Calculated properties

formula & symmetry & theory & result \\
\hline
cubic perovskite NbCaO3 & - & r2SCAN & shear modulus μ 73 GPa; Young's modulus E 193 GPa \\
V2MnO5 & Cmcm, #63 & HSE06 & formation energy -2.50 eV per atom \\